Computed values

Calculations on TiVNi₂Ge₄ [I4/mmm, tetragonal] with MACE-MPA-0 (machine-learned potential) yield an elastic constant C44 of 39.26 GPa, a highest zone-centre vibration of the computed cell of 287.3 cm⁻¹, a Poisson's ratio (Hill average) of 0.396, a longitudinal speed of sound in a polycrystal of 5.080 km/s, a transverse speed of sound in a polycrystal of 2.105 km/s and an elastic Debye temperature of 296.1 K.

With EAM (force field), we obtain for Ta₂Ni₃Al [P6₃/mmc, hexagonal] an elastic constant C44 of 26.07 GPa, a Poisson's ratio (Hill average) of 0.376, a longitudinal speed of sound in a polycrystal of 4.162 km/s, a transverse speed of sound in a polycrystal of 1.857 km/s and an elastic Debye temperature of 260.0 K.

Calculations on RbCrSe2 [R3m] with r²SCAN yield an elastic constant C44 of 27.14 GPa, a largest spin moment on one atom of 3.137 μB, a Poisson's ratio (Hill average) of 0.244, a longitudinal speed of sound in a polycrystal of 4.210 km/s, a transverse speed of sound in a polycrystal of 2.449 km/s and an elastic Debye temperature of 277.1 K.

With SevenNet-l3i5 (machine-learned potential), we obtain for AgZnPO₄ [I-4, tetragonal] an elastic constant C44 of 20.77 GPa, a Poisson's ratio (Hill average) of 0.387, a longitudinal speed of sound in a polycrystal of 4.686 km/s, a transverse speed of sound in a polycrystal of 2.012 km/s and an elastic Debye temperature of 275.3 K.